First-principles data

fcc Au Σ83(735)[112̄] STGB / PBEsol (remark: not checked against measurements) / work of separation 1.82 J/m²